* alpha-quartz SiO2, Ga at the Si position adjacent to a Cu interstitial, charge 0, atom: Ga with 4 O at 1.77 to 1.87 Å, part of the defect: DFT-r2SCAN ground-state Bader charge of Ga 2.00 e
* bare In0.5Ga0.5As(110), surface Ga atom (bonded to 3 As, and to O of the adsorbate; 0.6 Å below the adsorbate-free surface's top heavy atom) beside intact adsorbed acetylacetone (enol), coverage 0.69 per nm²: r2SCAN on r2SCAN+rVV10 geometries (remark: the alloy is an ordered stand-in) ground-state Bader charge of Ga 0.86 e, Ga Bader charge (core-hole state, incl. hole charge) 0.82 e
* beta-Ga2O3 (space group C2/m), Ca at the Ga position adjacent to Cl at the O position, charge 0, on the Ga site with 6 O at 1.94 to 2.07 Å and the O site with 3 Ga at 1.84 to 1.94 Å, atom: Ga with 3 O at 1.80 to 1.82 Å and 1 Cl at 2.24 Å, 2.2 Å from the defect: DFT-r2SCAN ground-state Bader charge of Ga 1.86 e, defect-induced change in the Bader charge on gallium -0.05 e
* TiB2 (space group P6/mmm), Ga diffusing interstitially: DFT-r2SCAN Bader charge of Ga in the lowest-energy configuration -0.18 e, m_Ga, lowest-energy state 0 Bohr magnetons, relaxation volume in the lowest-energy state 20.2 Å3, closest Ga-B contact in the lowest-energy structure 1.94 Å, closest Ga-Ti contact in the lowest-energy structure 2.45 Å
* zinc-blende GaAs, Se at the As position adjacent to a H interstitial, charge 0, atom: Ga with 1 H at 1.62 Å and 3 As at 2.42 Å, 1.6 Å from the defect: DFT-r2SCAN ground-state Bader charge of Ga 0.74 e, defect-induced change in the Bader charge on gallium 0.07 e
* gallium interstitial in amorphous Ti38B25N37, relaxed from the largest voids, site-averaged: DFT-r2SCAN (remark: a learned potential made the glass) QTAIM charge of Ga at the equilibrium position 0.43 e, Bader volume of Ga at rest 14.4 Å3, on-site magnetic moment of gallium in its relaxed configuration 0 Bohr magnetons, nearest-neighbor distance of Ga in the relaxed structure 2.01 Å